First-principles data

## GaN, Ge_N defect, charge +2, spin 3/2, about C3v symmetry, nucleus: Ga with 3 N at 1.90 Å and 1 Ge at 2.39 Å, 2.39 Å from the atom with the most spin, mean of 3 alike
r²SCAN on HSE06 geometries results
remark: the isotropic part lacks core polarization; in a test radical the isotropic part was over 25% off the all-electron value
isotropic ⁶⁹Ga hyperfine coupling a: -26.9 MHz
axial ⁶⁹Ga hyperfine coupling b (A∥ = a + 2b): 17.1 MHz

## β-Ga2O3 in C2/m, (Al_Ga + O_i) complex, charge -1, spin 1/2, on the Ga site with 6 O at a mean 2.00 Å, about C1 symmetry, nucleus: Ga with 5 O at 1.87 to 2.00 Å, 2.0 Å from the atom with the most spin
DD-PBE0 on HSE06 geometries results
remark: this charge is never the stable one; the isotropic part lacks core polarization
isotropic ⁶⁹Ga hyperfine coupling a: -80.5 MHz
axial ⁶⁹Ga hyperfine coupling b (A∥ = a + 2b): -1.45 MHz